DFT results

At the r²SCAN level, NbReTe [F-43m] shows a net magnetization of 0.00 μB/atom.

According to r²SCAN+rVV10, Cs2CuAuBr6 [I4/mmm, tetragonal] has a net magnetization of 0.00 μB/atom.

At the r²SCAN level, EuB2OF6 [P1, triclinic] (remark: the magnetic order is undecided) shows a net magnetization of 0.70 μB/atom.

At the r²SCAN+rVV10 level, NaVN2 [P4/nmm, tetragonal] shows a net magnetization of 0.00 μB/atom.

According to PBE, V4SnC3 [P6_3/mmc, hexagonal] has a net magnetization of 0.00 μB/atom.

At the r²SCAN level, ThGa2 [P6/mmm, hexagonal] shows a net magnetization of 0.00 μB/atom.

According to PBE, ZrS2 [P6_3mc, hexagonal] has a net magnetization of 0.00 μB/atom.

At the r²SCAN level, gamma2-Mn5Al8 [R3m, rhombohedral] shows a net magnetization of 0.00 μB/atom.

At the r²SCAN level, Zr5CuP3 [P63/mcm] shows a net magnetization of 0.00 μB/atom.

According to r²SCAN+rVV10, KLuZnSe3 [Cmcm, orthorhombic] has a net magnetization of 0.00 μB/atom.

At the r²SCAN level, BaAl2NF5 [Immm] shows a net magnetization of 0.00 μB/atom.

At the r²SCANh level, BaCd2Sb2 [P-3m1, trigonal] shows a net magnetization of 0.00 μB/atom.

At the r²SCAN level, ScAl3C2O2 [P3m1] shows a net magnetization of 0.00 μB/atom.

At the r²SCAN level, PaCl4F [I4/m, tetragonal] shows a net magnetization of 0.00 μB/atom.

At the r²SCAN+U level, Rb2CoF5 [P4/mmm] shows a net magnetization of 0.00 μB/atom.

At the r²SCAN level, EuAu4Si2 [Cmmm, orthorhombic] shows a net magnetization of 0.00 μB/atom.

At the r²SCAN level, La2Au3Ga5 [P4mm] shows a net magnetization of 0.00 μB/atom.

At the r²SCAN level, CsCl-type OsSi shows a net magnetization of 0.00 μB/atom.

According to r²SCAN, NbRu3B [Pm-3m] has a net magnetization of 0.00 μB/atom.

According to r²SCAN+rVV10, LiAcS2 [R-3m, rhombohedral] has a net magnetization of 0.00 μB/atom.

According to PBE, USiTe3 [R-3] has a net magnetization of 0.00 μB/atom.

At the r²SCAN level, Pt3Zn3Sn4 [Im-3m, cubic] shows a net magnetization of 0.00 μB/atom.

At the r²SCAN level, LuIr2Ga [Cmcm, orthorhombic] shows a net magnetization of 0.00 μB/atom.

At the r²SCAN+rVV10 level, TlCaI3 [Pnma] shows a net magnetization of 0.00 μB/atom.